Simulation summary

Pt2RbGe2 (Fmmm, no. 69) by r²SCAN => bulk modulus B_0 36 GPa
RuCoP2 (P2_1/m, no. 11), interstitial hydrogen atom by r²SCAN => binding energy of a single interstitial H atom -1.26 eV, relaxation volume Ω_rel of an interstitial hydrogen atom 4.0 Å^3, change in total magnetic moment of the cell on adding one H atom 0.00 Bohr magnetons
RbSrCaNF2 (P3m1) by r²SCAN => formation energy per atom -2.37 eV atom⁻¹
Ti4C2O (C2/m), (101) surface by r²SCAN => WF 3.29 eV